DFT results

At the r2SCAN level, an O atom (bonded to 2 Ga and 1 Zn; 3.54 Å from the defect) at interstitial H (charge +1; as a hydroxyl; nearest metals Ga at 2.3 Å, Ga at 2.7 Å, Zn at 2.7 Å, In at 2.8 Å and Zn at 3.0 Å) in amorphous InGaZnO4 (cooled at 270 K/ps) (remark: not checked against measurements; a learned potential made the glass; without the cell's charged background, about 0.2 eV higher per unit of positive charge; with the core hole its sign may differ) shows an O 1s XPS binding energy shift (initial-state approximation) referenced to the mean of all O sites in the defect-free film of -0.29 eV and an initial-state O 1s core-level binding energy shift relative to the same atom in the defect-free structure of 0.08 eV. According to rev-vdW-DF2//r²SCAN+rVV10, the reaction O(surface) + F2(g) → 2 F(surface) + 1/2 O2(g) on (0001)-oriented α-quartz SiO2 with 2 F in place of each of 3.5 O atoms per nm² of its originally bare, siloxane-bridged surface (A = 1.44 nm² per surface cell) (remark: not checked against measurements; a rebuilt layer, which a real surface needn't reach) has an average ΔE of reaction over the coverage range from zero to the present coverage of -4.56 eV.